Computed values

We ran r²SCAN on Li$_{2}$TiN$_{2}$ (P-3m1) and found that its shortest Li–N bond length is 1.96 Å and its shortest Ti–N bond length is 2.10 Å.

When NbVRh (Imma) is calculated with r²SCAN, the mean imaginary part of the interband dielectric function from 800 to 2500 nm is 55.